## Ga2InSb3 in I-4m2, (100) slab, 4.4 Å film
PBEsol+D3 results
remark: doubtful: it includes the strain energy of another functional's geometry
surface energy: 0.6 J m⁻²